Simulation summary

When monoclinic ZnCdK₄Ge₂ [No. 12] is calculated with r²SCAN, the main component V_zz of the EFG tensor at Zn is -13.6 ×10²¹ V/m², the EFG asymmetry parameter η at the Zn site is 0.21, the unsigned quadrupole coupling constant (QCC) of Zn is 40.2 MHz, the maximum zinc nuclear quadrupole resonance (NQR) frequency is 12.0 MHz, the main component V_zz of the EFG tensor at Ge is 3.08 ×10²¹ V/m² and the EFG asymmetry parameter η at the Ge site is 0.43.

We ran r²SCAN on hexagonal Ga₂Au₃Pd₃ [No. 189] and found that its per-atom electron population of the occupied Ga(4p) states is 2.2 and its barycentre of the filled part of the Ga 4p band referenced to the Fermi energy is -4.21 eV.

When monoclinic Tm₂PmLi₃Te₆ [No. 12] is calculated with r2SCAN+rVV10 shifted to the HSE06 gap, the RI (λ = 589 nm, ⊥ ab plane) is 2.98, the n_b(589 nm) is 3.25 and the refractive index along the a axis at 589 nm is 3.25.

When In2Sn3F8 [C2/c] is calculated with r2SCAN+rVV10, the main component V_zz of the EFG tensor at In is -8.58 ×10²¹ V/m², the EFG asymmetry parameter η at the In site is 0.18, the unsigned quadrupole coupling constant (QCC) of In is 160 MHz and the maximum indium nuclear quadrupole resonance (NQR) frequency is 26.6 MHz.

When orthorhombic Sr₃Na₄P₄ [No. 71] is calculated with r²SCAN, the electron effective mass for density of states calculations is 1.5 mₑ, the N_c at 300 K is 4.6e+19 cm^-3, the spacing of the two lowest CBs is 1.14 eV, the effective mass of holes is 0.60 mₑ, the hole density-of-states effective mass is 0.77 mₑ and the valence band effective density of states N_v at 300 K is 1.7e+19 cm^-3.

When Sr3OSe2 [C2/c] is calculated with r2SCAN+rVV10, the electron effective mass along a direction 6° from [100] is 0.24 mₑ, the electron mass 6° off the ab-plane normal is 0.27 mₑ and the m_e* along b is 0.36 mₑ.

When V6NiGa [Pm-3] is calculated with r²SCAN, the elastic modulus c11 is 355 GPa, the elastic modulus c12 is 114 GPa and the elastic modulus c44 is 77.1 GPa.

We ran r²SCAN on Ti2MoAu2 [Cmmm] (remark: elastically unstable) and found that its elastic modulus c44 is -41.9 GPa, its elastic modulus c55 is 41.8 GPa and its elastic modulus c66 is 42.2 GPa.

When rhombohedral PdMg₇ [No. 166] is calculated with r²SCAN, the E_f is -0.16 eV per atom.

We ran HSE06 on orthorhombic Pd₂MgSb₂ [No. 59] and found that its theoretical E_g is 0.00 eV.

We ran r²SCAN on Nb5Pd4Pt [P4/mmm] and found that its colour parameter L* is 84, its redness (a*) is 0.00, its CIE b* is 12 and its CIELAB chroma is 12.

When triclinic C₁₄H₁₆N₂O₃ [No. 2] is calculated with r2SCAN+rVV10, the conduction-band effective mass at 6° from the c axis is 3.0 mₑ, the electron effective mass at 25° from the normal to the ac plane is 12 mₑ and the electron effective mass m* along a direction tilted 3° from the reciprocal axis a* is 38 mₑ.

We ran r²SCAN on MgAg3Ga7 [P3m1] and found that its average net Bader charge per Mg atom is 1.56 e, its average net Bader charge per Ag atom is -0.33 e and its average net Bader charge per Ga atom is -0.08 e.

When tetragonal SnCu₄Sr₂Sb₃ [No. 115] is calculated with r²SCAN, the E_f is -0.49 eV per atom.

When Rh2NbIn [I4/mmm] is calculated with r²SCAN, the E_f is -0.53 eV per atom.

When tetragonal YBiP₂O₈ [No. 119] is calculated with r²SCAN, the average net Bader charge per Y atom is 2.36 e, the average net Bader charge per Bi atom is 2.19 e, the average net Bader charge per P atom is 3.87 e and the average net Bader charge per O atom is -1.54 e.

When orthorhombic Ga₃RhScY₂Si₂ [No. 38] is calculated with r²SCAN, the main component V_zz of the EFG tensor at Rh is 4.35 ×10²¹ V/m², the EFG asymmetry parameter η at the Rh site is 0.82, the main component V_zz of the EFG tensor at Si is -3.82 ×10²¹ V/m² and the EFG asymmetry parameter η at the Si site is 0.21.

When orthorhombic AuPtLaCa [No. 38] is calculated with r²SCAN, the N(E_F) is 0.63 per eV per atom.

When hexagonal Zn₃CsF₉ [No. 191] is calculated with r²SCAN, the N(E_F) is 0.36 per eV per atom.

When orthorhombic Zn₂Au₃Ag₂ [No. 71] is calculated with r²SCAN, the average net Bader charge per Ag atom is 0.09 e, the average net Bader charge per Au atom is -0.39 e and the average net Bader charge per Zn atom is 0.50 e.

We ran r²SCAN on monoclinic Cd₂RaRb₂O₄ [No. 12] and found that its effective mass of electrons is 0.42 mₑ.

We ran r²SCAN on orthorhombic Mn₂BiSe₄ [No. 63] and found that its ω_p is 2.39 eV, its square root of the mean-square Fermi velocity is 4.12 ×10⁵ m/s, its ρ_0 × λ is 38.7 ×10⁻¹⁶ Ω m², its minimum plasma frequency is 1.90 eV, its max. plasma freq. is 2.82 eV and its product of resistivity and electron mean free path along the most favourable axis is 28.5 ×10⁻¹⁶ Ω m².

When orthorhombic Ru₅CoHf₆ [No. 71] is calculated with r²SCAN, the average QTAIM atomic volume of Hf is 13.1 Å^3, the average QTAIM atomic volume of Co is 16.3 Å^3 and the average QTAIM atomic volume of Ru is 21.3 Å^3.

We ran r²SCAN on rhombohedral Cu₃NiSc₂ [No. 166] and found that its closest Cu–Cu contact distance is 2.48 angstrom, its shortest Ni–Cu bond length is 2.48 angstrom and its shortest Sc–Cu bond length is 2.90 angstrom.